LDA gives AuSi4Sb2 [C2/m] ((001) in-plane biaxial strain of +2%) a volume per atom of 21.2 Å³/atom. PBEsol+DMFT gives FeNi7B4 [Cmm2] ([001], [010] shear strain component = +3%) a maximum long-time d-shell magnetic moment in the paramagnetic phase of 0.989 μ_B, a maximum instantaneous local moment of a d shell of 1.965 μ_B and a quasiparticle mass enhancement 1/Z of 1.741. HSE06+D3(BJ) gives C10H8Br2Cl2N2Pt [P-1] a calculated lowest direct band-gap energy E_dir of 3.372 eV. PBEsol predicts that CSi7 [P-4m2] has a volume per atom of 17.3 Å³/atom. r²SCAN gives PbHgSSe [Cm] (remark: doubtful: the gap is so narrow that the bands may be inverted) a hole conductivity effective mass (directional harmonic mean) of 0.349 m0. r2SCAN+SOC gives VCo [Pm-3m] (+3% uniaxial strain along [111]) a density of states within about 0.2 eV of the Fermi energy of 0.537 states/eV per atom, a maximum site-projected spin moment of 1.486 μ_B and a maximum absolute local orbital moment of 0.039 μ_B. PBEsol predicts that PbHgSeTe [P3m1] (remark: doubtful: the gap is so narrow that the bands may be crossed or inverted) has a calculated E_gap of 0.14 eV. PBEsol predicts that NbCoNiAl [F-43m] ((001) in-plane biaxial strain of -0.5%) has a ρ of 7.688 g/cm3, a mean distance to the closest neighbouring atom of 2.554 Å, a smallest first-neighbour distance of nickel of 2.554 Å, a longest Ni–X distance (X = first-shell neighbor) of 2.554 Å and an ε_⊥ (normal to the (001) plane) of 0.821 %. rev-vdW-DF2 predicts that V2CrS4Se2 [P3m1] ((0001) in-plane biaxial strain of +1.5%) has a lattice parameter a of 3.217 Å, a lattice parameter c of 18.55 Å, a ρ of 4.396 g/cm3, a mean distance to the closest neighbouring atom of 2.386 Å, a smallest first-neighbour distance of selenium of 2.427 Å and a longest Se–X distance (X = first-shell neighbor) of 2.429 Å. MACE-MPA-0 (machine-learned potential) predicts that Fe2Ni5Zn [I4/mmm] has a volume per atom of 11.5 Å³/atom. PBEsol predicts that Cu3TeS3F [R3m] has an elastic constant C33 of 113.3 GPa, an elastic constant C44 of 10.30 GPa, a ν_VRH of 0.385, a polycrystalline longitudinal elastic wave velocity v_l of 4.371 km/s, a transverse acoustic velocity v_T in polycrystalline form of 1.892 km/s and a Debye temperature Θ_D from the average sound velocity of 242.7 K. PBEsol gives TaMnNi6 [P4/mmm] a compression modulus of 225 GPa.